DFT results

When CdBe₄S₂Se₃ in I4̄m2 is calculated with PET-OMat-S (machine-learned potential), the volume is 18 Å³/atom.
When inverse Heusler Mn₂CoGe ((001) biaxial strain, ε = -2.25%) is calculated with PBEsol, the density of states within about 0.2 eV of the Fermi level is 0.783 states/eV per atom, the mean Fermi velocity is 1.268 10⁵ m/s, the spin polarisation near the Fermi level is 90.97 %, the largest spin moment on one atom is 2.574 μB, the magnetocrystalline anisotropy (positive for an easy axis) is 0.035 meV/atom and the magnetocrystalline anisotropy per volume (positive for an easy axis) is 0.503 MJ/m³.
When strontium nickel hydride (SrNiH₆) in R3̄m is calculated with r2SCAN, the electron effective mass is 0.43 m_e.
We ran HSE06 on CaMgHg₂Zn₃S₇ in Cm (pressure: 2 GPa) and found that its lattice constant a is 29.05 Å, its lattice constant b is 3.984 Å, its lattice constant c is 5.574 Å, its density is 4.645 g/cm³, its mean distance to the nearest neighbour is 2.388 Å and its shortest distance from S to its first shell of neighbours is 2.310 Å.
We ran mBEEF on Mg₄CrSTe₄ in I4̄ and found that its computed band gap is 0.5 eV.
We ran HSE06 on copper silver aluminum telluride (CuAgAl₂Te₄) in P1 ((001) biaxial strain, ε = +2%) and found that its longest distance from Al to its first shell of neighbours is 2.845 Å and its strain normal to the (001) plane is -1.506 %.
We ran HSE06+D3(BJ) on C₂N₂O₂Se in Pnma (pressure: 1 GPa) and found that its computed smallest direct gap is 3.058 eV.
When intermetallic Ir₃AgCu₂ in P3m1 (ε_biax = +1% in the (101̄0) plane, all other strains zero) is calculated with r2SCAN, the mean distance to the nearest neighbour is 2.626 Å, the shortest distance from Cu to its first shell of neighbours is 2.533 Å and the longest distance from Cu to its first shell of neighbours is 2.731 Å.
When sulfur in Pnnm ((001) biaxial strain, ε = +1.5%) is calculated with rev-vdW-DF2, the computed smallest direct gap is 2.221 eV.
When InVO4 in I41/a is calculated with r2SCAN (remark: doubtful), the hole mass (harmonic mean over directions) is 1.897 m_e.
When PdAu3Ga6 in P3m1 is calculated with MS-PBEl, the density of states within about 0.2 eV of the Fermi level is 0.307 states/eV per atom.
When BaSrMg2In6 in C222 is calculated with HSE06, the volume is 29 Å³/atom.
We ran r2SCAN on intermetallic TiAu₄ in I4/m (-1.5% axial strain in the [110] direction) and found that its energy relative to the unstrained cell is 1.264 meV/atom and its uniaxial stress, positive in tension is -1.534 GPa.
We ran r²SCAN+rVV10 on molybdenum tantalum sulfide (MoTaS₄) in P6̄m2 (-1.5% axial strain in the [0001] direction) and found that its density of states within about 0.2 eV of the Fermi level is 0.390 states/eV per atom, its energy relative to the unstrained cell is 0.905 meV/atom and its uniaxial stress, positive in tension is -0.899 GPa.
When a sheet of FeCl2 is calculated with PBEsol, the computed band gap is 0.0 eV.
We ran PBEsol on Ti₈Al₄CN₃ in P3̄m1 (uniaxial strain ∥ [11̄00]: -3%, transverse dimensions constant) and found that its computed band gap is 0.0 eV.